DFT results

At the HSE06-D3(BJ)//r2SCAN+rVV10 with a CCSD(T) cluster correction level, the reaction Si-H* + MoCl5 → Si-Cl* + MoHCl4 (ligand's swap with surface hydrogen) on Si(100)-(2×1), with one H on each dimer atom (1.18 nm² cell) (remark: not checked against measurements) shows a transition-state energy relative to the adsorbed state of 0.79 eV, an apparent barrier referenced to separated reactants of -0.17 eV, an Ea,rev (from adsorbed products) of 0.77 eV and an overall barrier height, largest energy difference between any state and a later, higher one, counting desorption of 0.79 eV.
According to HISS, a regular Al-O bond near the interface of orthorhombic Hf0.5Zr0.5O2(100) on amorphous Al2O3 (1.1 Å into the amorphous Al2O3 from interface 1, total charge 0, reaction: Al-O + H2 → Al-H + H-O) (remark: one path at one site in one model; not checked against measurements) has an activation energy of the forward reaction of 0.70 eV, a reverse reaction barrier of 0.56 eV and a reaction energy ΔEr (EFS − EIS) of 0.13 eV.
At the r2SCAN+rVV10//rev-vdW-DF2 level, the step in which adsorbed Ta(CH3)3Cl2 and adsorbed AlH2 react to give adsorbed Ta(CH3)3Cl and adsorbed AlH2Cl on Al-terminated Al3Ta(110) (remark: the same calculation in rev-vdW-DF2 missed its lab check; an adsorbed state has a lower form, perhaps behind a barrier; the path may rise further; only an estimate, as no saddle converged) shows an activation barrier with respect to the separately adsorbed reactants of 0.15 eV.
According to HISS, one N atom replacing one O atom in amorphous In-Ga oxide (In:Ga atomic ratio 2:1) (on the site of a host O formerly bound to In (2.12 Å), In (2.15 Å), In (2.24 Å) and In (2.26 Å)) (remark: a learned potential made the glass; not checked against measurements, and a related check on crystals missed; one site in one model) has an E_CBM - E(+/−) of 0.73 eV and an E(+/−) - E_VBM of 2.58 eV.
According to HSE06 on r2SCAN+rVV10 geometries, wurtzite GaN with Mg on 16.7% of the cation sites and Si on 16.7% of the cation sites (stress-free, one quasi-random Ga32Mg8Si8N48 cell, lowest unconstrained path found for polarization reversal in 48 formula units) has a computed energy band gap (at the transition state) of 3.0 eV.
At the r²SCAN level, a Ru interstitial defect in 4H-carborundum (in the most stable geometry along its diffusion pathway) (remark: a rival form or path lies close; not checked against measurements) shows a relaxation volume in charge state +2 with the Fermi level at the valence band maximum of 11.9 Å3 and a relaxation volume ΔV_rel of the +2 charge state, Fermi energy at the conduction band edge of 12.6 Å3.
According to RPBE//rev-vdW-DF2, the CCCHCC* fragmentation step giving CHCC* + C2* on a NiAl(110) slab with an Al/Ni mixed termination has an activation energy from the adsorbed reactant of 1.73 eV.
According to PBEsol on r2SCAN geometries, Ti substituted at the Nb position in non-crystalline NbN (mean across local environments, one per site) (remark: not checked against measurements; a learned potential made the glass) has a substitution energy relative to bulk Ti and bulk Nb of -1.00 eV.
According to r²SCAN, an O atom (neighbours Ga at 1.79 Å (which has 4 O), Zn at 1.98 Å (3 O), In at 2.11 Å (6 O); 3.61 Å from the defect) at an O vacancy holding one H (charge -1; as H on metal; the missing O was bonded to 1 In, 1 Ga and 2 Zn; nearest metals Ga at 2.0 Å, In at 2.1 Å, Zn at 2.3 Å, Zn at 2.4 Å and In at 3.6 Å) in non-crystalline InGaZnO4 (remark: not checked against measurements; a learned potential made the glass; it may ionize in a larger cell; metals trap two of the electrons, and in HSE06 such forms are almost never as stable as charge +1; without the cell's charged background, about 0.2 eV higher per unit of positive charge; with the core hole its sign may differ) has an O 1s XPS binding energy shift (initial-state approximation) referenced to the mean of all O sites in the defect-free film of -0.80 eV and a ΔEB(O 1s, initial state) with respect to the same site in the defect-free cell of -0.67 eV.
According to transition-state theory on HSE06-D3(BJ)//r2SCAN+rVV10, pivalic acid adsorbed on amorphous Si3N4 with 4.3 NH2 and 4.3 NH per 100 Å² of surface (1.16 nm² surface unit cell, gas-phase pressure of 10 Pa) (remark: not checked against measurements; one patch of a glass that a learned potential made; the slab has a lower form) has a log10 of the equilibrium site occupancy (fraction of sites) by the intact molecule at 250 °C, neglecting reactions of -3.6.
According to r2SCAN+rVV10//rev-vdW-DF2, the reaction Al(C2H5)2(Cp)* → Al(C2H5)(Cp)* + C2H5* on Al-terminated θ-CuAl2(001) (remark: this method puts whole depositions too far uphill; a bond is so stretched that an adsorbate may be little more than its pieces) has a ΔE_rxn (species adsorbed separately) of -0.13 eV.
According to r²SCAN, a defect pair of substitutional C on the O site and substitutional Si on the Hf site in hafnium dioxide (space group Pca21, orthorhombic) (lowest formation energy configuration for each q) (remark: not checked against measurements) has a lowest principal value of the defect elastic dipole, q = +2, Fermi energy at the valence-band maximum (expansion positive) of -14.4 eV, an intermediate principal value of the elastic dipole tensor (positive = expansive) for charge state +2, Fermi level at the VBM of -4.8 eV and a highest elastic dipole principal value for the defect with charge +2, Fermi level at the top of the valence band (expansion positive) of 16.8 eV.